Within MACE-MPA-0 (machine-learned potential), VGaO3 in R3c is found to have a Voigt–Reuss–Hill shear modulus of 67.91 GPa, a Young's modulus (Voigt–Reuss–Hill average) of 182.1 GPa, an elastic stiffness constant C11 of 328.1 GPa, an elastic stiffness constant C12 of 176.8 GPa, an elastic stiffness constant C13 of 126.2 GPa and an elastic stiffness constant C33 of 239.8 GPa.
Within PET-OMat-S (machine-learned potential), TiCoPtAl in F-43m is found to have a Voigt–Reuss–Hill shear modulus of 67.45 GPa, a Young's modulus (Voigt–Reuss–Hill average) of 179.0 GPa, an elastic stiffness constant C11 of 224.1 GPa, an elastic stiffness constant C12 of 146.1 GPa, an elastic stiffness constant C44 of 97.27 GPa and a ν (Hill average) of 0.327.
La₃In₃Se₂S₄ in P1 was studied in PET-OMAD-S (machine-learned potential), where its Voigt–Reuss–Hill shear modulus equals 13.69 GPa, its Young's modulus (Voigt–Reuss–Hill average) equals 35.33 GPa, its ν (Hill average) equals 0.290, its polycrystalline longitudinal sound velocity equals 2.968 km s⁻¹, its isotropic aggregate VS equals 1.613 km s⁻¹ and its Debye temperature (elastic) equals 177.4 K.
AlNbRu₄Co₂ in Pmm2 was studied in SevenNet-0 (machine-learned potential) (remark: doubtful: it relaxed to a cell whose proportions differ from the given one's by over 8%), where its Voigt–Reuss–Hill shear modulus equals 29.78 GPa, its Young's modulus (Voigt–Reuss–Hill average) equals 85.38 GPa, its ν (Hill average) equals 0.434, its polycrystalline longitudinal sound velocity equals 5.103 km s⁻¹, its isotropic aggregate VS equals 1.746 km s⁻¹ and its Debye temperature (elastic) equals 247.4 K.
Within PET-OMat-S (machine-learned potential), ZrB in Pnma is found to have a Voigt–Reuss–Hill shear modulus of 128.5 GPa, a Young's modulus (Voigt–Reuss–Hill average) of 305.0 GPa, a ν (Hill average) of 0.187, a polycrystalline longitudinal sound velocity of 7.310 km s⁻¹, an isotropic aggregate VS of 4.537 km s⁻¹ and a Debye temperature (elastic) of 624.3 K.
Nb6NiGa in Pm-3 was studied in SevenNet-0 (machine-learned potential), where its Voigt–Reuss–Hill shear modulus equals 41.75 GPa, its Young's modulus (Voigt–Reuss–Hill average) equals 115.5 GPa, its elastic stiffness constant C11 equals 231.6 GPa, its elastic stiffness constant C12 equals 132.4 GPa, its elastic stiffness constant C44 equals 37.22 GPa and its ν (Hill average) equals 0.384.
Within PET-OMAD-S (machine-learned potential), Sc2SbSe in Pmmn is found to have a Voigt–Reuss–Hill shear modulus of 41.74 GPa, a Young's modulus (Voigt–Reuss–Hill average) of 105.7 GPa, a ν (Hill average) of 0.266, a polycrystalline longitudinal sound velocity of 4.947 km s⁻¹, an isotropic aggregate VS of 2.795 km s⁻¹ and a Debye temperature (elastic) of 327.4 K.
ScSCl in Pmmn was studied in rev-vdW-DF2, where its Voigt–Reuss–Hill shear modulus equals 21.93 GPa, its Young's modulus (Voigt–Reuss–Hill average) equals 53.61 GPa and its ν (Hill average) equals 0.222.
BaCaSc₄O₈ in F4̄3m was studied in rigid-ion Morse (force field), where its Voigt–Reuss–Hill shear modulus equals 27.79 GPa, its Young's modulus (Voigt–Reuss–Hill average) equals 77.82 GPa, its elastic stiffness constant C11 equals 147.9 GPa, its elastic stiffness constant C12 equals 120.9 GPa, its elastic stiffness constant C44 equals 44.83 GPa and its ν (Hill average) equals 0.400.
Ir₇Hg in Fm3̄m was studied in PET-OMAD-S (machine-learned potential), where its Voigt–Reuss–Hill shear modulus equals 175.0 GPa, its Young's modulus (Voigt–Reuss–Hill average) equals 440.6 GPa, its elastic stiffness constant C11 equals 479.7 GPa, its elastic stiffness constant C12 equals 217.1 GPa, its elastic stiffness constant C44 equals 212.1 GPa and its ν (Hill average) equals 0.259.
Within MACE-MPA-0 (machine-learned potential), KBi₂NbO₆ in R3 is found to have a Voigt–Reuss–Hill shear modulus of 21.16 GPa, a Young's modulus (Voigt–Reuss–Hill average) of 57.57 GPa, an elastic stiffness constant C11 of 119.4 GPa, an elastic stiffness constant C12 of 88.24 GPa, an elastic stiffness constant C13 of 37.42 GPa and an elastic stiffness constant C33 of 85.63 GPa.
Within CHGNet 0.3.0 (machine-learned potential), ScCr₂AlO₆ in R3 is found to have a Voigt–Reuss–Hill shear modulus of 72.62 GPa, a Young's modulus (Voigt–Reuss–Hill average) of 190.6 GPa, an elastic stiffness constant C11 of 277.2 GPa, an elastic stiffness constant C12 of 135.9 GPa, an elastic stiffness constant C13 of 118.7 GPa and an elastic stiffness constant C33 of 230.1 GPa.
Within MACE-MPA-0 (machine-learned potential), ScIr₂Ga₄ in R3̄m is found to have a Voigt–Reuss–Hill shear modulus of 34.89 GPa, a Young's modulus (Voigt–Reuss–Hill average) of 95.89 GPa, an elastic stiffness constant C11 of 194.5 GPa, an elastic stiffness constant C12 of 120.2 GPa, an elastic stiffness constant C13 of 74.63 GPa and an elastic stiffness constant C33 of 216.4 GPa.
Within rigid-ion Morse (force field), CaZn₇O₈ in P3m1 is found to have a Voigt–Reuss–Hill shear modulus of 29.35 GPa, a Young's modulus (Voigt–Reuss–Hill average) of 82.03 GPa, an elastic stiffness constant C11 of 180.2 GPa, an elastic stiffness constant C12 of 127.7 GPa, an elastic stiffness constant C13 of 113.4 GPa and an elastic stiffness constant C33 of 145.0 GPa.
Hg₃SbI₃ in Pm was studied in PET-OMAD-S (machine-learned potential), where its Voigt–Reuss–Hill shear modulus equals 6.23 GPa, its Young's modulus (Voigt–Reuss–Hill average) equals 16.37 GPa, its ν (Hill average) equals 0.314, its polycrystalline longitudinal sound velocity equals 1.868 km s⁻¹, its isotropic aggregate VS equals 0.972 km s⁻¹ and its Debye temperature (elastic) equals 94.89 K.
LaOsSbO6 in P312 was studied in optPBE-vdW, where its Voigt–Reuss–Hill shear modulus equals 49.64 GPa, its Young's modulus (Voigt–Reuss–Hill average) equals 131.7 GPa, its elastic stiffness constant C11 equals 222.2 GPa, its elastic stiffness constant C12 equals 116.5 GPa, its elastic stiffness constant C13 equals 89.53 GPa and its elastic stiffness constant C33 equals 143.5 GPa.